Computed values

- NbTaN2 (100) (No. 44), 7.3 Å thick: DFT (PBEsol) DOS near E_F (about ±0.2 eV) 0.508 states/eV per atom
- SnCuS2 (No. 99), 2D slab, thickness 1 layer: rev-vdW-DF2 (remark: doubtful) DOS near E_F (about ±0.2 eV) 0.264 states/eV per atom
- Bi2GaIn (001) (No. 137), 4.9 Å thick: DFT (PBE) (remark: doubtful) DOS near E_F (about ±0.2 eV) 0.347 states/eV per atom
- SnNi2Sc2 (100) (No. 127), 3.6 Å thick: r2SCAN meta-GGA DOS near E_F (about ±0.2 eV) 0.711 states/eV per atom
- CuNiHf2 (No. 38): DFT (PBEsol) DOS near E_F (about ±0.2 eV) 0.987 states/eV per atom, ⟨v_F⟩ 2.199 10⁵ m/s
- TiHfSi2 (No. 31): DFT (PBE) DOS near E_F (about ±0.2 eV) 0.279 states/eV per atom
- Mo2Ti2CN (100) (No. 44), 8.4 Å thick: DFT (PBEsol) DOS near E_F (about ±0.2 eV) 0.860 states/eV per atom
- Sn2AuCu2Ag (100) (No. 107), 4.2 Å thick: PBE+D3 (remark: doubtful) DOS near E_F (about ±0.2 eV) 0.461 states/eV per atom
- Cu4Ni, thin film exposing the (001) face, parent-cubic {311} orientation, thickness of about 11 Å, with replacement of the outermost copper by iron: DFT (PBEsol) DOS near E_F (about ±0.2 eV) 0.743 states/eV per atom, spin polarization near the Fermi level -50.10 %, maximum local spin moment 2.896 Bohr magnetons
- Sb2AsS2 (No. 12): revPBE+D3(BJ) (remark: doubtful) DOS near E_F (about ±0.2 eV) 0.018 states/eV per atom
- CuNiCo (100) (No. 107), 3.7 Å thick: DFT (PBEsol) DOS near E_F (about ±0.2 eV) 1.286 states/eV per atom, spin polarization near the Fermi level -73.38 %, maximum local spin moment 1.825 Bohr magnetons
- LiGa3 (Pm-3m): SCAN DOS near E_F (about ±0.2 eV) 0.310 states/eV per atom, ⟨v_F⟩ 13.51 10⁵ m/s